Computed values

crystal & system & method & remark & core-level Nb 3d5/2 binding energy (from the vacuum level of the adsorbate-free surface, calibrated to one measured line) [eV] \\
\hline
amorphous SiO2 with 4.1 OH per nm² & Nb atom (in F3Nb; bonded to 3 F, and to 3 O of the surface) of the adsorbed product of the step O-H* + O-NbF4* → (O)2NbF3* + HF (earlier: NbF5 monomer binds at O-H and loses F as HF), coverage 0.69 per nm² & HSE06 ΔSCF on r2SCAN+rVV10 geometries & its lab check passed, but had no case like this; one small patch, and a learned potential made the glass; the surface is metastable, as it has a lower form; its calibration, in a metal, may not carry over; the product may have lower forms; less sure, as electrons probably drifted into a level that the hole pulls down; less sure for a transition metal in a compound & 215.05 \\